Calculated properties

PBE gives TaAl3 (Pm-3m) a min. optical phonon freq. at Γ (imag. as negative) of 190.0 cm^-1.
PW91 predicts that ordered Cd0.5Zn0.5Te (P-4m2) (remark: without LO-TO splitting) has an ω_max(Γ) of 160 cm^-1.
PBE predicts that Cd2SSe (C2/m) (-0.75% biaxial strain in the (100) plane) has a cell length a of 13.26 Å, a unit-cell parameter b of 3.936 Å, a unit-cell edge length c of 6.878 Å, a density of 6.320 g/cc, an average nearest-neighbor distance of 2.687 Å and a smallest first-neighbour distance of cadmium of 2.678 Å.
CHGNet 0.3.0 (machine-learned potential) gives a sheet of Hf2ZrS2Se4 (+1.5% uniaxial strain in its plane, at right angles to a shortest lattice vector) (remark: without LO-TO splitting) an ω_max(Γ) of 255 cm^-1.
LDA predicts that dialuminum tritelluride (Al2Te3) (R3) (+4.5% [1-100]/[0001] shear strain) has a harmonic mean of the directional hole effective masses of 0.430 mₑ, a strain energy of 2.568 meV atom⁻¹ and a shear stress of 0.599 GPa.
r²SCAN predicts that CuNi4GaSe8 (F-43m) (-0.75% equibiaxial strain in (110)) has a DOS within ~0.4 eV of EF of 0.571 states/eV per atom.
PW91 gives La2PN (P4/mmm) an atomic volume of 23.6 Å³ per atom.
PBE predicts that trigonal barium silicide (P-3m1) (+3% [11-20]/[0001] shear strain) has an average nearest-neighbor distance of 2.713 Å, a smallest first-neighbour distance of barium of 3.265 Å and a longest Ba bond length in the first coordination shell of 3.356 Å.
optB88-vdW predicts that B2 ScAl (Pm-3m) (-1.5% biaxial strain in the (001) plane) (remark: doubtful: differences from other cells or methods may come from unequal k-meshes, smearings or other settings; without LO-TO splitting) has an ω_max(Γ) of 269 cm^-1.
PBE+D3(BJ) gives ScTaCl8 (P2) (+1% equibiaxial strain in (001)) a strain energy of 0.564 meV atom⁻¹ and an average in-plane stress (tensile positive) of 0.327 GPa.
PBE+D3(BJ) predicts that BiVS4 (P2/m) (keeping the BiVSe4 lattice) has an average nearest-neighbor distance of 2.456 Å and a mean first-shell distance ⟨R⟩ for the S site of 2.413 Å.
r²SCAN gives ordered InGa0.5Al0.5O3 (Cm) (-3.6% (100) biaxial strain, out-of-plane dimension fixed) an average in-plane stress (tensile positive) of -14.71 GPa.
r²SCAN+rVV10 predicts that Ta3Mo3C4Si2 (P-3m1) has a calculated VBM–CBM gap of 0.00 eV.
LDA predicts that MnRu3B2C2 (P-6m2) (remark: doubtful) has a DOS within ~0.2 eV of EF of 0.845 states/eV per atom, a spin polarisation in the vicinity of the Fermi level of -3.21 % and a maximum site-projected spin moment of 0.128 μB.
PW91 gives Ni2SeTe (P-3m1) (remark: doubtful) a DOS within ~0.2 eV of EF of 0.634 states/eV per atom.
PET-OMat-S (machine-learned potential) predicts that YScSi (I4/mmm) has a polycrystalline shear modulus in the Voigt-Reuss-Hill approximation of 46.12 GPa, a Hill Young's modulus EH of 113.3 GPa, an elastic stiffness coefficient c11 of 113.2 GPa, an elastic stiffness coefficient c12 of 46.58 GPa, an elastic stiffness coefficient c13 of 39.60 GPa and an elastic stiffness coefficient c33 of 151.1 GPa.